First-principles data

According to rev-vdW-DF2, CoNiSi2 (cobalt nickel silicide) (No. 31) has an electronic density of states near the Fermi level (within about 0.2 eV) of 0.333 states/eV per atom.
According to DFT (PBE), TaV2WSi4 (tantalum vanadium tungsten silicide) (No. 47) (4 GPa) has an electronic density of states near the Fermi level (within about 0.2 eV) of 0.622 states/eV per atom.
According to RPBE, intermetallic AuAg2Bi2 (No. 64) (-2.4% biaxial strain parallel to (100)) (remark: doubtful) has an electronic density of states near the Fermi level (within about 0.2 eV) of 0.455 states/eV per atom.
At the r2SCAN meta-GGA level, double perovskite Sr2VMoO6 (remark: not the ground state; doubtful) shows an electronic density of states near the Fermi level (within about 0.2 eV) of 0.358 states/eV per atom.
At the r2SCAN meta-GGA level, intermetallic Ru3CoAl6 (No. 156) ([1-100] axis strained uniaxially by +1%) shows an electronic density of states near the Fermi level (within about 0.2 eV) of 0.488 states/eV per atom.
According to DFT (PBE), intermetallic Ni3In2 (No. 166) (under +3.6% shear between [11-20] and [1-100]) has an electronic density of states near the Fermi level (within about 0.2 eV) of 0.513 states/eV per atom, a strain-induced change in total energy of 3.164 meV atom⁻¹ and a shear stress of 1.795 GPa.
According to DFT (PBE), simple cubic Sn has an electronic density of states near the Fermi level (within about 0.2 eV) of 0.596 states/eV per atom, an average electron speed at the Fermi level of 13.02 10⁵ m/s, a Hill-averaged shear modulus GH of 13.04 GPa, a Hill-averaged Young's modulus of 35.79 GPa, a C11 of 104.9 GPa and a C12 of 17.40 GPa. Experimentally, Sn (body-centred tetragonal, I41/amd) has a Young's modulus of 55 GPa. Experimentally, Sn (tetragonal, I41/amd) has a shear modulus of 18 GPa (298 K).
According to DFT-LDA, a sheet of ReSTe has an electronic density of states near the Fermi level (within about 0.2 eV) of 0.741 states/eV per atom.